DFT results

crystal; space group; functional; result
tetragonal Sn₂NiNb₄Si; I4/mcm, #140; r²SCAN; "transport spin polarisation P_t (negative for minority spin) 7 %; minimum directional plasma frequency 1.63 eV; maximum plasma frequency over all directions 2.26 eV; ρλ product 37.6 10⁻¹⁶ Ω m²; product of bulk resistivity and mean free path along the most favourable axis 27.2 10⁻¹⁶ Ω m²; ρ_0λ along the worst transport axis 46.4 10⁻¹⁶ Ω m²"
monoclinic Nb₅SnSe₈; C2/m, #12; r²SCAN; "transport spin polarisation P_t (negative for minority spin) 0.0 %; minimum directional plasma frequency 0.86 eV; maximum plasma frequency over all directions 2.53 eV; ρλ product 47.9 10⁻¹⁶ Ω m²; product of bulk resistivity and mean free path along the most favourable axis 25.1 10⁻¹⁶ Ω m²; ρ_0λ along the worst transport axis 155.1 10⁻¹⁶ Ω m²"
tetragonal Pb₅TaHfTe; P4/nmm, #129; r2SCAN+rVV10; "transport spin polarisation P_t (negative for minority spin) 0.0 %; √⟨v_F²⟩ 7.07 10⁵ m/s; minimum directional plasma frequency 1.47 eV; ρλ product 16.7 10⁻¹⁶ Ω m²; product of bulk resistivity and mean free path along the most favourable axis 11.6 10⁻¹⁶ Ω m²; ρ_0λ along the worst transport axis 139.2 10⁻¹⁶ Ω m²"
tetragonal Zr₃Sb; I4̄2m, #121; r2SCAN+rVV10; "transport spin polarisation P_t (negative for minority spin) 0.0 %; √⟨v_F²⟩ 1.73 10⁵ m/s; minimum directional plasma frequency 1.33 eV; ρλ product 37.7 10⁻¹⁶ Ω m²; product of bulk resistivity and mean free path along the most favourable axis 23.3 10⁻¹⁶ Ω m²; ρ_0λ along the worst transport axis 54.5 10⁻¹⁶ Ω m²"
tetragonal nickel(II) sulfide (NiS); P4/nmm, #129; r2SCAN+rVV10; "transport spin polarisation P_t (negative for minority spin) 0.0 %; √⟨v_F²⟩ 3.82 10⁵ m/s; minimum directional plasma frequency 1.96 eV; ρλ product 8.4 10⁻¹⁶ Ω m²; product of bulk resistivity and mean free path along the most favourable axis 6.0 10⁻¹⁶ Ω m²; ρ_0λ along the worst transport axis 40.6 10⁻¹⁶ Ω m²"
orthorhombic Mo₃Ti₂Si₃; Cmcm, #63; r2SCAN+rVV10; "transport spin polarisation P_t (negative for minority spin) 0.0 %; electron group velocity at the Fermi surface 2.88 10⁵ m/s; minimum directional plasma frequency 2.56 eV; ρλ product 14.9 10⁻¹⁶ Ω m²; product of bulk resistivity and mean free path along the most favourable axis 9.3 10⁻¹⁶ Ω m²; ρ_0λ along the worst transport axis 22.3 10⁻¹⁶ Ω m²"
hexagonal PdSrP; P6₃/mmc, #194; r²SCAN; "transport spin polarisation P_t (negative for minority spin) 0.0 %; minimum directional plasma frequency 0.87 eV; maximum plasma frequency over all directions 5.85 eV; ρλ product 16.9 10⁻¹⁶ Ω m²; product of bulk resistivity and mean free path along the most favourable axis 11.6 10⁻¹⁶ Ω m²; ρ_0λ along the worst transport axis 160.2 10⁻¹⁶ Ω m²"
Zr3P2Te2; R-3m; r2SCAN+rVV10; "transport spin polarisation P_t (negative for minority spin) 0.0 %; √⟨v_F²⟩ 4.91 10⁵ m/s; minimum directional plasma frequency 0.49 eV; ρλ product 25.9 10⁻¹⁶ Ω m²; product of bulk resistivity and mean free path along the most favourable axis 17.5 10⁻¹⁶ Ω m²; ρ_0λ along the worst transport axis 597.5 10⁻¹⁶ Ω m²"
tetragonal PbPt₅Ge; P4/mmm, #123; r²SCAN; transport spin polarisation P_t (negative for minority spin) 0.0 %
cubic Cd₄Zr₃Sc; Im3̄m, #229; PBE; transport spin polarisation P_t (negative for minority spin) 0.0 %
orthorhombic IrRhLi₂; Pnma, #62; r2SCAN+rVV10; "transport spin polarisation P_t (negative for minority spin) 0.0 %; √⟨v_F²⟩ 6.70 10⁵ m/s; minimum directional plasma frequency 0.46 eV; ρλ product 8.1 10⁻¹⁶ Ω m²; product of bulk resistivity and mean free path along the most favourable axis 4.9 10⁻¹⁶ Ω m²; maximum plasma frequency over all directions 9.18 eV"
NaOs3O9; P-3m1; PBEsol; transport spin polarisation P_t (negative for minority spin) 0.0 %
orthorhombic La₄As₃Te; Cmmm, #65; r²SCAN; transport spin polarisation P_t (negative for minority spin) 0.0 %
CaAuBi; F-43m; r²SCAN; "transport spin polarisation P_t (negative for minority spin) 0.0 %; minimum directional plasma frequency 1.76 eV; maximum plasma frequency over all directions 1.76 eV; ρλ product 93.4 10⁻¹⁶ Ω m²; product of bulk resistivity and mean free path along the most favourable axis 93.4 10⁻¹⁶ Ω m²; ρ_0λ along the worst transport axis 93.4 10⁻¹⁶ Ω m²"
monoclinic Ta₂Te₃; C2/m, #12; r²SCAN; "transport spin polarisation P_t (negative for minority spin) 0.0 %; minimum directional plasma frequency 1.34 eV; maximum plasma frequency over all directions 2.03 eV; ρλ product 46.7 10⁻¹⁶ Ω m²; product of bulk resistivity and mean free path along the most favourable axis 34.7 10⁻¹⁶ Ω m²; ρ_0λ along the worst transport axis 71.2 10⁻¹⁶ Ω m²"
orthorhombic RuLaP; Pnma, #62; r²SCAN; transport spin polarisation P_t (negative for minority spin) 0.0 %
hexagonal SnZr₂N; P6₃/mmc, #194; r2SCAN+rVV10; "transport spin polarisation P_t (negative for minority spin) 0.0 %; √⟨v_F²⟩ 6.74 10⁵ m/s; minimum directional plasma frequency 3.13 eV; ρλ product 12.5 10⁻¹⁶ Ω m²; product of bulk resistivity and mean free path along the most favourable axis 9.5 10⁻¹⁶ Ω m²; ρ_0λ along the worst transport axis 33.1 10⁻¹⁶ Ω m²"
orthorhombic RuLuB₂; Pnma, #62; r²SCAN; "transport spin polarisation P_t (negative for minority spin) 0.0 %; minimum directional plasma frequency 2.00 eV; maximum plasma frequency over all directions 2.21 eV; ρλ product 22.3 10⁻¹⁶ Ω m²; product of bulk resistivity and mean free path along the most favourable axis 20.2 10⁻¹⁶ Ω m²; ρ_0λ along the worst transport axis 24.1 10⁻¹⁶ Ω m²"
trigonal InSrI; P3̄m1, #164; r2SCAN+rVV10; "transport spin polarisation P_t (negative for minority spin) 0.0 %; √⟨v_F²⟩ 4.58 10⁵ m/s; minimum directional plasma frequency 0.12 eV; ρλ product 93.6 10⁻¹⁶ Ω m²; product of bulk resistivity and mean free path along the most favourable axis 62.6 10⁻¹⁶ Ω m²; maximum plasma frequency over all directions 2.00 eV"
tetragonal IrRuFe₂; I4/mmm, #139; r²SCAN; "transport spin polarisation P_t (negative for minority spin) 0.0 %; minimum directional plasma frequency 2.18 eV; maximum plasma frequency over all directions 4.84 eV; ρλ product 13.7 10⁻¹⁶ Ω m²; product of bulk resistivity and mean free path along the most favourable axis 10.5 10⁻¹⁶ Ω m²; ρ_0λ along the worst transport axis 35.8 10⁻¹⁶ Ω m²"
tetragonal Ga₂OsMg; P4₂/mnm, #136; PBE; transport spin polarisation P_t (negative for minority spin) 0.0 %
Y2CoRuI; P63mc; r2SCAN+rVV10; "transport spin polarisation P_t (negative for minority spin) -36 %; √⟨v_F²⟩ 2.83 10⁵ m/s; minimum directional plasma frequency 1.22 eV; ρλ product 46.5 10⁻¹⁶ Ω m²; product of bulk resistivity and mean free path along the most favourable axis 36.9 10⁻¹⁶ Ω m²; ρ_0λ along the worst transport axis 96.5 10⁻¹⁶ Ω m²"
Ba3CrN3; P63/m; PBE; "transport spin polarisation P_t (negative for minority spin) 0.0 %; ω_p,max/ω_p,mid 5.5"
V7Pt; I4/mmm; r²SCAN; transport spin polarisation P_t (negative for minority spin) 0.0 %
YTiGe; P4/nmm; r²SCAN; "transport spin polarisation P_t (negative for minority spin) -15 %; minimum directional plasma frequency 1.73 eV; maximum plasma frequency over all directions 3.22 eV; ρλ product 26.9 10⁻¹⁶ Ω m²; ρ₀λ in the most favourable transport direction 20.8 10⁻¹⁶ Ω m²; ρ_0λ along the worst transport axis 64.2 10⁻¹⁶ Ω m²"
CsTl7; R-3m; r²SCAN; "transport spin polarisation P_t (negative for minority spin) 0.0 %; minimum directional plasma frequency 0.93 eV; maximum plasma frequency over all directions 4.05 eV; ρλ product 27.4 10⁻¹⁶ Ω m²; product of bulk resistivity and mean free path along the most favourable axis 19.0 10⁻¹⁶ Ω m²; ρ_0λ along the worst transport axis 242.3 10⁻¹⁶ Ω m²"
Ti3AsSe3; P63/m; r²SCAN; "transport spin polarisation P_t (negative for minority spin) 2 %; minimum directional plasma frequency 1.17 eV; maximum plasma frequency over all directions 1.78 eV; ρλ product 58.3 10⁻¹⁶ Ω m²; product of bulk resistivity and mean free path along the most favourable axis 35.7 10⁻¹⁶ Ω m²; ρ_0λ along the worst transport axis 85.2 10⁻¹⁶ Ω m²"
Lu4TcTe2; I4/mcm; r2SCAN+rVV10; "transport spin polarisation P_t (negative for minority spin) 0.0 %; √⟨v_F²⟩ 3.43 10⁵ m/s; minimum directional plasma frequency 0.91 eV; ρλ product 45.5 10⁻¹⁶ Ω m²; product of bulk resistivity and mean free path along the most favourable axis 18.1 10⁻¹⁶ Ω m²; ρ_0λ along the worst transport axis 186.7 10⁻¹⁶ Ω m²"
CaIrB2; Pnma; PBEsol; transport spin polarisation P_t (negative for minority spin) 0.0 %
monoclinic Th₃C₅; C2, #5; r2SCAN+rVV10; "transport spin polarisation P_t (negative for minority spin) 0.0 %; √⟨v_F²⟩ 5.94 10⁵ m/s; minimum directional plasma frequency 2.83 eV; ρλ product 16.2 10⁻¹⁶ Ω m²; product of bulk resistivity and mean free path along the most favourable axis 11.3 10⁻¹⁶ Ω m²; ρ_0λ along the worst transport axis 33.4 10⁻¹⁶ Ω m²"
L12 In₃Y; -; r²SCAN; transport spin polarisation P_t (negative for minority spin) 0.0 %
trigonal PtBiTe; P3m1, #156; r2SCAN+rVV10; "transport spin polarisation P_t (negative for minority spin) 0.0 %; √⟨v_F²⟩ 8.59 10⁵ m/s; minimum directional plasma frequency 4.69 eV; ρλ product 13.3 10⁻¹⁶ Ω m²; product of bulk resistivity and mean free path along the most favourable axis 11.3 10⁻¹⁶ Ω m²; ρ_0λ along the worst transport axis 20.3 10⁻¹⁶ Ω m²"